We ran GGA-PBEsol on the band of the symmetric Si-H stretch of SiH3 bonded to Si (2 modes per cell) at the reacting site after the step Si2H6(g) → SiH3* + SiH3* (at the two atoms of one dimer (bare Si and bare Si)) on otherwise H-covered Si0.25Ge0.75(001)-2×1 (2.5 nm² cell) (remark: not checked against measurements; the product may have lower forms) and found that its infrared intensity per cell for polarization perpendicular to the surface is 29 km/mol.

We ran r2SCAN+rVV10 on a C atom (bonded to O and Co; C-O 1.15 Å, C-Co 1.73 Å) of intact adsorbed CoCp(CO)2 on a-Al<sub>2</sub>O<sub>3</sub> (7.2 F/nm²) (at a coverage of 0.90/nm²) (remark: one small patch, and a learned potential made the glass; the surface is metastable, as it has a lower form; a bond of the surface opens) and found that its vertical offset Δz from the highest non-H atom of the pre-adsorption surface is 1.0 angstrom.

We ran r2SCAN+rVV10 on Sb cluster with 2 atoms on Ru(0001) (lowest-energy structure lying parallel to the surface) and found that its min. d(Sb–Sb), intracluster is 3.34 angstrom, its d<sub>min</sub> to surface Ru is 2.63 angstrom, its q<sub>B</sub>(cluster) is 0.38 e, its sum of the Hirshfeld spin moments of the cluster atoms is 0.0 μB and its cluster adhesion energy referenced to the unrelaxed gas-phase cluster in its supported shape (positive means bound) is 8.26 eV.

When the reaction Si2H6(g) → SiH3* + SiH3* (dissociative adsorption; the two halves go to facing atoms of two dimer rows) at whichever two nearby dimer atoms give the lowest path (bare Si and bare Si) on clean strained Si(001)-(2×1), ε<sub>∥</sub> = −1.5% (periodic surface cell, 2.29 nm²) is calculated with transition-state theory on HSE06-D3(BJ)//r2SCAN+rVV10 (remark: r2SCAN+rVV10 missed its lab check on barriers; a state with two lone dangling bonds may have a lower, spin-polarized form), the log10 k<sub>ads</sub>→TS (k in s⁻¹) at 800 °C is 10.2 and the log10 k<sub>ads</sub>→TS (k in s⁻¹) at 1000 °C is 10.6.

We ran r²SCAN on a Zn atom (neighbours O at 2.06, 2.10, 2.12 and 2.41 Å; H at 1.55 Å; nearest metal In at 2.88 Å; 1.55 Å from the defect) at interstitial H (charge -1; as H on metal; nearest metals Zn at 1.5 Å, Ga at 2.1 Å, In at 3.3 Å, Zn at 3.4 Å and Ga at 3.5 Å) in amorphous In-Ga-Zn oxide (In:Ga:Zn = 1:2:1) (remark: such values missed their lab check; a learned potential made the glass; usually not the lowest form at this charge; includes a lasting rearrangement of the glass) and found that its ⁶⁷Zn quadrupole coupling constant (C_Q) is -30.5 MHz and its quadrupolar asymmetry parameter η<sub>Q</sub> is 0.33.

When the gas-phase dissociative electron attachment e⁻ + CHFClI → CHClI + F⁻ is calculated with r2SCAN-D4//ωB97X-D3(BJ) (remark: not checked against measurements), the E<sub>th</sub> (thermochemical, 0 K) is 1.12 eV.

We ran transition-state theory on r2SCAN+rVV10 on the reaction Hf(NEtMe)4 → HfC12H32N4(H)* (in which the surface's O-H bond parts, with what it took from the surface in brackets; Hf(NEtMe)4 = tetrakis(ethylmethylamido)hafnium) at a full inhibitor layer of bis(dimethylamino)dimethylsilane (bound by SiMe2(NMe2)2 + H* → SiC4H12N* + C2H7N; 1.7 per nm²), less one molecule per cell, on amorphous HfO<sub>2</sub> surface bearing 6.7 OH groups per nm² (surface cell area 1.19 nm², p = 10 Pa) (remark: not checked against measurements; crowded by its periodic images; one patch of a glass that a learned potential made; with estimated vibrations) and found that its log10 of the forward prefactor in s⁻¹ at 250 °C, with the adsorbed state as the initial state is 9.4 and its log10 of the first-order rate constant for reaction of the adsorbed species, in s⁻¹, at 250 °C is 9.4.

We ran HSE on Ti on Hf's site in HfZrO4 (Pc) (polar orthorhombic phase, Hf and Zr in alternate (001) planes, charge -1, spin 1/2, about C1 symmetry, nucleus: O with 1 Ti at 2.03 Å and 2 Zr at 2.03 to 2.15 Å, 2.03 Å from the atom with the most spin) and found that its p-orbital spin population in the atom's PAW sphere is -0.009 electrons.

When an O atom (bonded to 2 In and 2 Zn; 4.00 Å from the defect) at an O vacancy (charge 0; the missing O was bonded to 2 In and 1 Ga; nearest metals In at 1.7 Å, In at 1.8 Å, Ga at 2.2 Å, In at 3.6 Å and Zn at 3.8 Å) in In-Ga-Zn oxide (amorphous, 10:1:1 metal atomic ratio) is calculated with r²SCAN (remark: such values missed their lab check; a learned potential made the glass; it may ionize in a larger cell), the ¹⁷O quadrupole coupling constant (C_Q) is 2.46 MHz and the quadrupolar asymmetry parameter η<sub>Q</sub> is 0.34.

We ran PBEsol on HSE06 geometries on the nitrogen-vacancy pair (N<sub>C</sub>–Va<sub>Si</sub>) in 4H-SiC (P6<sub>3</sub>mc, no. 186) (4H polytype, charge -1, spin 1, on the hexagonal site of C and the quasi-cubic site of Si, about Cs symmetry, nucleus: Si with 4 C at 1.82 to 1.92 Å, 3.67 Å from the atom with the most spin) and found that its integrated spin magnetization in the atom's Voronoi volume is 0.008 electrons.

When a substitutional phosphorus impurity at the silicon site (P<sub>Si</sub>) in alpha-quartz SiO<sub>2</sub> (μ<sub>tot</sub>(q = 0) = 1 μB, μ<sub>tot</sub>(q = -1) = 0 μB, q = -1 in a metastable atomic configuration) is calculated with DD-r2SCAN + one-dimensional multiphonon theory with HSE06 coupling (remark: one charge is never the lowest (negative U); such values missed their lab check badly, and real capture can be far faster), the direct MPE electron capture cross section at 300 K (initial charge 0) is 1.8e-14 cm².

When the gas-phase oxidative addition CoCl2 + HCl → CoHCl3 is calculated with ωB97X-D3(BJ), the atomic charge of Co in the first reactant from Hirshfeld population analysis is 0.44 e, the Cl–H interatomic distance for the bond undergoing reaction in the second reactant is 1.28 angstrom, the MBO(Cl–H) for the reacting bond in the second reactant is 0.99 and the chlorine partial charge in reactant 2 (Hirshfeld scheme) is -0.13 e.

When gaseous IrFCl⁺ (quintet, cation of: chlorofluoroiridium) is calculated with ωB97X-D3(BJ), the zero-point vibrational energy is 0.087 eV.

We ran PBE0-D3(BJ) on the gas-phase reaction SnMe3(SiH3) → SnMe2(SiH3) + Me and found that its bond dissociation enthalpy, ΔH_298 is 276.2 kJ/mol and its ΔS(298 K, 1 bar) for the reaction is 165 J/(mol K).

We ran r2SCAN+rVV10 on SiPh(OMe)3 adsorbed on TiN(111), with a full layer of NH in the places of the next N (molecularly adsorbed at 0.68 per nm²) (remark: an idealized termination) and found that its nearest nonbonded approach of adsorbate O to surface H is 2.33 angstrom and its largest change in Si–O bond distance upon adsorption is 0.011 angstrom.

We ran HSE on tetragonal (P42/nmc) Hf0.5Zr0.5O2 with Gd on 3.12% of the cation sites, Sc on 3.12% of the cation sites and compensating vacancies on 1.56% of the O sites (stress-free, one quasi-random Hf15Zr15GdScO63 cell) (remark: not checked against measurements; the tetragonal cell is distorted, and is tetragonal only on average; 4f levels left out) and found that its calculated band gap E<sub>g</sub> (counting any defect levels) is 5.71 eV.